First-principles data

Q: What does HSE06 hybrid DFT give for PaScLiSe4 in Imma?
A: The calculated energy band gap is 1.74 eV.

Q: What does r2SCAN+U give for PuFr3F7 in Cm?
A: The energy above the convex hull is 0.0 meV per atom and the theoretical density is 6.37 g cm⁻³.

Task: estimate the r2SCAN meta-GGA result for SrCu4Ag in F-43m.
Answer: V_zz(Sr) 0.00 ×10²¹ V/m², V_zz(Cu) -4.73 ×10²¹ V/m², (V_xx − V_yy)/V_zz at the Cu site 0.00, magnitude of the Cu quadrupole coupling constant 25.1 MHz, maximum copper nuclear quadrupole resonance (NQR) frequency 12.6 MHz and V_zz(Ag) 0.00 ×10²¹ V/m²

Q: What does r2SCAN meta-GGA give for NiNdGe3 in Cmmm?
A: The Im ε_inter at ħω = 0.5 eV is 32, the Im ε_inter at ħω = 0.75 eV is 28, the Im ε_inter at ħω = 1 eV is 23, the Im ε_inter at ħω = 1.25 eV is 28, the Im ε_inter at ħω = 1.5 eV is 24 and the Im ε_inter at ħω = 2 eV is 21.

Q: What does r2SCAN+U give for Ruddlesden-Popper Fe3Sr4O10?
A: The bulk modulus K is 145 GPa.

Q: What does r2SCAN meta-GGA give for Rh2TiMg in P4/mmm?
A: The λ at the reflectance dip is 460 nm and the reflectivity at the dip wavelength is 45 %.

Task: estimate the r2SCAN+U result for FeRbF4 in Pbcm.
Answer: average iron spin moment with its induced spin polarisation included 5 μB

Task: estimate the HSE06 hybrid DFT result for Ac3BiSn4O14 in R-3m.
Answer: calculated energy band gap 4.10 eV

Task: estimate the r2SCAN meta-GGA result for SnAuCu6 in P-6m2.
Answer: occupation n_5p per Sn atom 3.4 and centre of gravity of the occupied Sn 5p states with respect to the Fermi energy -4.19 eV

Task: estimate the r2SCAN meta-GGA result for Mg5Ag2 in Ibam.
Answer: V_zz(Ag) -2.69 ×10²¹ V/m² and (V_xx − V_yy)/V_zz at the Ag site 0.37

Task: estimate the r2SCAN meta-GGA result for ZrYGe4 in Amm2.
Answer: enthalpy of formation -0.65 eV atom⁻¹

Q: What does r2SCAN meta-GGA give for PtTiHf2 in P4/mmm?
A: The magnitude of the Ti quadrupole coupling constant is 26.3 MHz and the maximum titanium nuclear quadrupole resonance (NQR) frequency is 5.64 MHz.